Relaxed structures from a DFT study of Be on Al's site at the Al core of the perfect 60° dislocation in AlAs (F-43m)

They can include metastable forms and reference structures, such as a clean host or a free molecule. Learned potentials proposed many of the starting structures, and made any amorphous part.

The defect in the dipole's cell (Al287As288Be, charge -1), relaxed in r2SCAN:
576
Lattice="18.933 -19.7561 -0.9002 22.6942 19.7561 0.4501 0 0 16.0645" pbc="T T T"
As 24.821 -0.436 -0.271
As 23.021 -3.713 -0.016
Al 18.339 -2.889 -0.019
Al 25.326 -2.874 -0.013
Al 23.187 -6.184 0.129
As 16.094 -3.753 0.069
As 30.353 -3.429 0.149
As 20.664 -16.868 0.217
Al 23.036 -16.019 0.215
As 23.195 -13.551 0.246
Al 25.555 -12.768 0.243
As 25.602 -10.277 0.228
As 20.882 -7.002 0.157
As 27.967 -6.924 0.179
Al 16.282 -6.199 0.229
Al 30.302 -5.999 0.238
Al 16.14 -16.046 0.275
As 16.295 -13.594 0.334
Al 18.604 -12.739 0.275
As 18.643 -10.285 0.273
Al 20.965 -9.472 0.271
Al 27.944 -9.448 0.252
Al 14.091 -9.49 0.4
As 14.017 -7.063 0.399
Al 11.627 -3.012 0.427
Al 32.893 -2.763 0.449
As 11.118 -0.632 0.354
As 11.795 -10.302 0.52
Al 9.466 -6.377 0.628
As 40.476 -0.434 0.616
Al 35.97 0.437 0.65
As 7.143 -7.059 0.736
As 33.575 -0.365 0.709
As 9.451 -3.993 0.756
As 36.524 2.855 0.788
Al 5.166 -2.838 0.891
Al 34.496 7.043 0.908
Al 32.19 3.948 0.955
As 32.174 6.347 1.01
As 5.742 -0.424 1.086
Al 8.184 0.342 1.083
Al 1.22 0.456 1.058
As 8.853 2.759 1.133
As 29.927 3.116 1.07
Al 29.849 10.285 1.112
Al 11.356 3.461 1.246
As 11.329 6.01 1.228
Al 27.583 7.082 1.178
As 13.67 9.454 1.239
As 27.545 9.505 1.204
As 25.329 6.188 1.298
Al 13.659 6.931 1.295
As 20.682 9.449 1.329
Al 16.016 10.276 1.307
Al 22.989 10.292 1.3
As 16.087 12.764 1.311
As 23.047 12.751 1.333
Al 25.355 13.612 1.291
As 16.249 2.84 1.422
Al 25.457 3.741 1.357
As 18.41 6.153 1.365
Al 20.72 6.985 1.356
Al 18.447 13.57 1.352
As 18.654 16.035 1.414
As 25.536 16.065 1.375
Al 21.033 16.889 1.42
As 14.415 -0.53 1.523
As 23.216 2.857 1.456
Al 18.557 3.684 1.451
Al 16.66 0.385 1.626
As 21.356 -0.446 1.711
As 28.264 -0.368 1.725
Al 23.617 0.416 1.698
As 19.522 -3.741 2.008
As 26.617 -3.661 2.036
Al 21.793 -2.891 1.966
Al 30.252 0.917 2.003
As 24.395 -6.986 2.149
Al 14.922 -2.92 2.058
Al 28.957 -2.77 2.088
Al 19.555 -16.015 2.232
Al 24.371 -9.473 2.225
As 17.436 -7.022 2.229
Al 19.738 -6.211 2.198
Al 26.713 -6.147 2.165
As 17.223 -16.898 2.27
As 19.731 -13.563 2.275
Al 22.049 -12.675 2.253
As 29.118 -10.325 2.273
As 22.037 -10.222 2.345
Al 17.541 -9.477 2.326
As 31.479 -6.891 2.272
Al 15.203 -12.735 2.359
As 15.232 -10.3 2.391
Al 12.872 -6.269 2.424
Al 33.86 -6.138 2.414
As 12.741 -3.85 2.416
Al 10.64 -9.535 2.547
As 34.031 -3.655 2.465
Al 36.468 -2.865 2.527
As 10.608 -7.132 2.611
As 37.026 -0.441 2.647
Al 39.403 0.43 2.633
Al 6.055 -6.213 2.767
Al 8.448 -3.104 2.802
Al 32.654 0.697 2.756
Al 35.523 3.787 2.816
As 6.133 -3.78 2.875
As 33.229 3.064 2.935
As 35.599 6.212 2.895
Al 31.035 7.109 3.039
As 9.013 -0.732 3.107
As 2.295 -0.406 3.06
Al 4.676 0.45 3.091
As 5.24 2.878 3.116
Al 7.673 3.634 3.138
Al 28.776 3.905 3.107
As 31.002 9.516 3.1
As 7.783 6.124 3.156
As 28.741 6.314 3.168
Al 10.154 6.902 3.218
Al 12.5 10.33 3.229
Al 26.414 10.318 3.228
As 12.663 2.73 3.285
As 14.883 6.129 3.323
Al 24.174 7.011 3.311
As 17.192 9.447 3.322
As 24.128 9.462 3.3
Al 19.522 10.271 3.338
As 26.443 12.755 3.283
Al 13.133 0.264 3.432
As 26.608 2.904 3.367
Al 14.989 3.64 3.393
As 21.891 6.16 3.368
Al 17.213 6.967 3.361
As 19.593 12.739 3.357
Al 21.923 13.583 3.35
As 22.131 16.042 3.418
Al 24.471 16.921 3.397
As 19.767 2.857 3.481
Al 22.046 3.702 3.451
As 17.884 -0.448 3.677
As 24.818 -0.443 3.744
Al 20.151 0.407 3.681
Al 27.041 0.488 3.687
As 23.014 -3.73 3.997
Al 18.339 -2.886 3.986
Al 25.317 -2.884 4
Al 23.136 -6.212 4.135
As 16.094 -3.753 4.084
As 20.665 -16.869 4.23
Al 23.037 -16.019 4.225
As 23.196 -13.558 4.248
As 25.607 -10.276 4.23
Be 20.941 -9.459 4.229
As 20.887 -7.146 4.164
As 27.968 -6.924 4.193
Al 16.283 -6.201 4.235
As 30.353 -3.429 4.164
Al 16.146 -16.035 4.289
As 16.311 -13.583 4.348
Al 25.552 -12.765 4.257
Al 18.613 -12.68 4.282
As 18.782 -10.24 4.28
Al 27.944 -9.449 4.263
Al 30.301 -5.999 4.253
Al 14.085 -9.493 4.407
As 14.017 -7.064 4.414
Al 11.627 -3.012 4.442
As 11.118 -0.632 4.37
As 11.79 -10.303 4.534
Al 32.893 -2.762 4.465
Al 9.466 -6.377 4.644
As 40.477 -0.435 4.631
As 33.576 -0.363 4.725
Al 35.971 0.441 4.665
As 7.143 -7.06 4.752
As 9.451 -3.993 4.772
As 36.53 2.859 4.804
Al 5.166 -2.838 4.907
Al 34.495 7.042 4.922
Al 32.19 3.948 4.971
As 32.174 6.347 5.026
As 5.743 -0.425 5.102
Al 8.185 0.342 5.099
Al 1.221 0.456 5.073
As 8.853 2.759 5.149
As 29.927 3.115 5.087
Al 29.849 10.285 5.128
As 11.328 6.01 5.244
Al 27.583 7.082 5.194
As 27.545 9.505 5.22
Al 11.356 3.462 5.262
As 25.329 6.188 5.314
Al 13.658 6.931 5.311
As 20.682 9.449 5.345
As 13.67 9.454 5.255
Al 16.016 10.275 5.323
Al 22.989 10.292 5.316
As 16.087 12.764 5.327
As 23.047 12.751 5.349
Al 25.355 13.612 5.307
As 16.249 2.84 5.438
Al 25.457 3.741 5.373
As 18.41 6.153 5.381
Al 20.719 6.984 5.372
Al 18.447 13.57 5.368
As 18.655 16.035 5.43
As 25.536 16.065 5.391
Al 21.033 16.889 5.436
As 14.415 -0.53 5.539
As 23.216 2.857 5.472
Al 18.557 3.684 5.467
Al 16.66 0.385 5.641
As 21.356 -0.445 5.726
As 28.264 -0.368 5.74
Al 23.617 0.416 5.712
As 19.522 -3.739 6.01
Al 21.793 -2.89 5.97
Al 30.252 0.917 6.021
As 22.036 -10.223 6.118
Al 19.736 -6.211 6.114
As 26.617 -3.661 6.051
Al 14.922 -2.92 6.071
Al 28.957 -2.77 6.103
Al 19.555 -16.016 6.243
Al 22.049 -12.675 6.243
Al 17.541 -9.478 6.244
Al 24.371 -9.473 6.216
As 17.437 -7.022 6.24
As 24.395 -6.986 6.15
Al 26.713 -6.148 6.176
As 17.223 -16.898 6.284
As 19.731 -13.564 6.275
As 29.118 -10.326 6.286
As 31.479 -6.891 6.288
Al 15.203 -12.735 6.363
As 15.233 -10.3 6.394
Al 12.872 -6.269 6.437
Al 33.86 -6.138 6.43
As 12.741 -3.85 6.432
As 34.031 -3.655 6.48
Al 36.469 -2.865 6.542
Al 10.64 -9.534 6.562
As 10.608 -7.132 6.627
Al 39.403 0.43 6.647
As 37.026 -0.441 6.662
Al 6.055 -6.213 6.783
Al 8.448 -3.104 6.818
Al 32.655 0.697 6.773
Al 35.523 3.787 6.83
As 6.134 -3.78 6.892
As 35.599 6.212 6.91
As 33.229 3.064 6.951
As 9.014 -0.731 7.123
As 2.295 -0.407 7.075
Al 4.677 0.45 7.106
As 5.24 2.878 7.129
Al 28.777 3.907 7.122
Al 31.035 7.109 7.055
As 31.002 9.517 7.116
Al 7.673 3.634 7.154
As 7.783 6.124 7.17
As 28.742 6.316 7.185
Al 10.154 6.902 7.234
Al 12.501 10.33 7.245
Al 26.414 10.318 7.244
As 12.663 2.729 7.301
As 14.883 6.128 7.339
Al 24.174 7.011 7.327
As 17.192 9.446 7.339
As 24.128 9.462 7.316
As 26.443 12.755 7.299
Al 13.132 0.263 7.447
As 26.609 2.907 7.383
Al 14.989 3.639 7.409
As 21.891 6.16 7.384
Al 17.213 6.967 7.378
Al 19.522 10.271 7.354
As 19.593 12.739 7.373
Al 21.923 13.583 7.367
As 22.131 16.042 7.434
Al 24.47 16.921 7.413
As 19.767 2.857 7.497
Al 22.046 3.702 7.467
As 17.885 -0.451 7.692
Al 20.152 0.407 7.696
Al 27.043 0.492 7.703
As 24.821 -0.436 7.76
As 23.021 -3.713 8.012
Al 18.338 -2.89 7.993
Al 25.325 -2.874 8.015
Al 23.187 -6.184 8.142
As 16.093 -3.754 8.098
As 20.664 -16.868 8.243
Al 23.036 -16.019 8.235
As 23.195 -13.552 8.249
As 25.603 -10.278 8.231
Al 20.963 -9.471 8.187
As 20.882 -7.001 8.17
As 27.968 -6.924 8.206
Al 16.281 -6.2 8.241
As 30.353 -3.429 8.179
Al 16.14 -16.046 8.303
Al 25.555 -12.768 8.271
Al 18.604 -12.739 8.289
As 18.643 -10.285 8.288
Al 27.945 -9.448 8.273
Al 30.302 -5.999 8.268
As 16.295 -13.594 8.361
Al 14.09 -9.491 8.413
As 14.017 -7.063 8.428
As 11.119 -0.632 8.388
As 11.794 -10.303 8.547
Al 11.628 -3.012 8.458
Al 32.893 -2.763 8.48
As 40.476 -0.434 8.647
Al 9.466 -6.376 8.659
As 33.575 -0.365 8.741
Al 35.97 0.437 8.681
As 7.143 -7.059 8.769
As 9.452 -3.993 8.789
As 36.524 2.855 8.82
Al 5.166 -2.838 8.924
Al 34.496 7.043 8.936
Al 32.19 3.948 8.986
As 32.175 6.348 9.041
As 5.743 -0.424 9.118
Al 8.185 0.341 9.115
Al 1.22 0.455 9.088
As 29.927 3.117 9.102
Al 29.849 10.285 9.145
As 8.853 2.759 9.165
Al 27.583 7.083 9.21
As 27.545 9.505 9.236
Al 11.356 3.461 9.278
As 11.329 6.01 9.26
As 25.329 6.189 9.33
Al 13.659 6.931 9.327
As 13.671 9.454 9.271
Al 16.016 10.275 9.339
Al 22.989 10.292 9.333
As 16.087 12.764 9.343
Al 25.355 13.612 9.323
Al 25.458 3.742 9.389
As 18.41 6.152 9.397
Al 20.719 6.984 9.389
As 20.682 9.449 9.361
As 23.047 12.751 9.365
Al 18.447 13.57 9.384
As 18.654 16.035 9.446
As 25.536 16.065 9.407
As 16.25 2.839 9.454
As 23.217 2.858 9.488
Al 18.558 3.684 9.483
Al 21.033 16.889 9.452
As 14.415 -0.53 9.555
As 21.358 -0.442 9.743
Al 16.66 0.384 9.656
Al 23.619 0.418 9.728
As 28.265 -0.367 9.757
As 19.519 -3.721 10.032
Al 21.798 -2.885 9.99
Al 30.253 0.918 10.034
As 26.619 -3.658 10.067
Al 14.922 -2.92 10.086
Al 28.96 -2.768 10.119
As 22.102 -10.269 10.24
Al 24.431 -9.463 10.24
As 24.4 -6.981 10.172
Al 19.714 -6.181 10.17
Al 26.724 -6.143 10.194
As 17.22 -16.9 10.3
Al 19.554 -16.028 10.26
As 19.727 -13.571 10.296
Al 22.058 -12.734 10.267
As 29.116 -10.325 10.3
Al 17.506 -9.466 10.301
As 17.428 -7.015 10.258
As 31.479 -6.891 10.304
Al 15.2 -12.74 10.383
As 15.214 -10.303 10.415
Al 33.86 -6.139 10.446
As 12.742 -3.85 10.447
Al 12.872 -6.269 10.452
As 34.031 -3.656 10.496
Al 10.642 -9.535 10.576
As 10.609 -7.133 10.642
Al 36.469 -2.866 10.558
As 37.025 -0.442 10.679
Al 39.402 0.427 10.663
Al 6.055 -6.213 10.799
Al 8.448 -3.104 10.835
Al 32.655 0.697 10.788
Al 35.522 3.785 10.846
As 6.134 -3.779 10.909
As 35.596 6.211 10.926
As 33.228 3.064 10.967
As 9.014 -0.731 11.14
As 2.294 -0.406 11.091
Al 4.676 0.451 11.121
As 5.238 2.881 11.142
Al 28.777 3.907 11.138
Al 31.036 7.109 11.07
As 31.003 9.517 11.131
Al 7.674 3.632 11.169
As 7.784 6.123 11.184
As 28.742 6.316 11.201
Al 10.155 6.902 11.249
As 12.663 2.729 11.318
Al 24.174 7.011 11.343
As 24.128 9.462 11.333
Al 12.5 10.33 11.26
Al 26.415 10.318 11.261
As 26.443 12.756 11.316
As 26.609 2.907 11.399
Al 14.99 3.639 11.425
As 14.883 6.128 11.355
As 21.891 6.161 11.4
Al 17.213 6.967 11.394
As 17.192 9.446 11.355
Al 19.522 10.271 11.37
As 19.592 12.739 11.389
Al 21.923 13.583 11.383
Al 24.47 16.921 11.429
Al 13.133 0.263 11.464
As 19.767 2.858 11.514
Al 22.046 3.702 11.484
As 22.13 16.042 11.45
As 17.884 -0.446 11.711
Al 20.153 0.408 11.714
Al 27.045 0.492 11.72
As 24.821 -0.435 11.777
As 23.022 -3.711 12.03
Al 18.335 -2.881 12.019
Al 25.328 -2.872 12.033
As 16.093 -3.75 12.116
As 20.884 -6.995 12.196
As 27.97 -6.923 12.225
Al 23.192 -6.179 12.168
As 30.354 -3.428 12.196
As 20.664 -16.87 12.262
Al 16.14 -16.049 12.321
Al 23.039 -16.031 12.257
As 23.202 -13.564 12.279
Al 25.562 -12.773 12.289
Al 18.601 -12.746 12.314
As 18.638 -10.289 12.313
As 25.616 -10.28 12.262
Al 20.948 -9.46 12.261
Al 27.956 -9.447 12.295
Al 16.276 -6.195 12.267
Al 30.304 -5.998 12.285
As 16.293 -13.595 12.38
Al 14.081 -9.49 12.439
As 14.014 -7.062 12.446
As 11.119 -0.633 12.403
Al 11.628 -3.013 12.475
Al 32.894 -2.763 12.497
As 11.788 -10.303 12.566
Al 9.467 -6.377 12.676
As 40.476 -0.435 12.664
Al 35.969 0.437 12.698
As 7.144 -7.06 12.784
As 9.452 -3.994 12.805
As 33.574 -0.364 12.757
As 36.523 2.855 12.836
Al 5.165 -2.836 12.94
Al 32.19 3.948 13.003
Al 34.495 7.042 12.954
As 5.74 -0.421 13.134
Al 8.183 0.342 13.132
Al 1.22 0.453 13.105
As 29.927 3.117 13.119
As 32.174 6.347 13.058
As 8.851 2.759 13.181
Al 27.583 7.083 13.227
Al 29.851 10.285 13.161
Al 11.356 3.461 13.295
As 11.328 6.01 13.276
As 25.329 6.189 13.346
Al 13.659 6.931 13.343
As 13.668 9.454 13.287
As 27.547 9.505 13.252
Al 22.99 10.293 13.349
Al 25.355 13.613 13.34
Al 25.458 3.742 13.406
As 18.411 6.152 13.413
Al 20.72 6.985 13.405
As 20.682 9.449 13.377
Al 16.015 10.275 13.356
As 16.087 12.764 13.359
As 23.047 12.751 13.381
Al 18.447 13.569 13.4
As 25.536 16.066 13.423
As 16.25 2.839 13.471
As 23.217 2.858 13.504
Al 18.558 3.684 13.5
As 18.654 16.034 13.462
Al 21.032 16.888 13.468
As 14.416 -0.53 13.572
Al 16.66 0.384 13.676
Al 23.619 0.418 13.746
As 21.358 -0.443 13.76
As 28.265 -0.367 13.773
Al 21.798 -2.885 14.012
As 19.52 -3.721 14.051
As 26.619 -3.658 14.085
Al 14.922 -2.919 14.107
Al 28.96 -2.768 14.137
Al 30.252 0.919 14.054
As 24.4 -6.981 14.193
Al 19.715 -6.181 14.207
Al 26.724 -6.143 14.213
As 17.22 -16.9 14.318
Al 19.555 -16.028 14.279
As 19.728 -13.571 14.318
Al 22.058 -12.734 14.294
As 22.102 -10.268 14.285
As 29.116 -10.325 14.324
Al 17.506 -9.466 14.335
Al 24.431 -9.463 14.266
As 17.428 -7.015 14.276
As 31.479 -6.891 14.321
Al 15.2 -12.74 14.404
As 15.214 -10.302 14.434
Al 12.872 -6.269 14.473
Al 33.86 -6.139 14.462
As 12.742 -3.85 14.465
As 34.031 -3.656 14.513
Al 10.643 -9.535 14.598
Al 36.469 -2.866 14.575
As 10.609 -7.132 14.659
As 37.025 -0.442 14.695
Al 39.402 0.427 14.681
Al 6.055 -6.213 14.815
Al 8.448 -3.104 14.85
Al 32.655 0.697 14.806
As 6.133 -3.779 14.923
Al 35.522 3.785 14.864
As 35.596 6.211 14.943
As 33.228 3.064 14.984
As 2.294 -0.406 15.109
Al 4.675 0.451 15.141
Al 31.036 7.11 15.088
As 31.004 9.517 15.149
As 9.013 -0.731 15.155
As 5.238 2.881 15.167
Al 7.674 3.632 15.187
Al 28.777 3.908 15.155
As 7.783 6.123 15.206
As 28.742 6.316 15.217
As 12.663 2.729 15.334
Al 10.155 6.902 15.267
As 24.128 9.462 15.349
Al 12.5 10.33 15.279
Al 26.415 10.318 15.276
As 26.443 12.755 15.331
As 26.609 2.907 15.416
Al 14.989 3.64 15.442
As 14.883 6.129 15.371
As 21.891 6.16 15.416
Al 17.213 6.967 15.41
Al 24.174 7.011 15.359
As 17.192 9.447 15.371
Al 19.522 10.271 15.386
As 19.592 12.739 15.405
Al 21.923 13.583 15.399
Al 24.47 16.921 15.446
Al 13.133 0.263 15.481
As 19.767 2.857 15.53
Al 22.046 3.702 15.5
As 22.13 16.042 15.467
As 17.885 -0.451 15.729
Al 20.152 0.407 15.731
Al 27.043 0.492 15.736
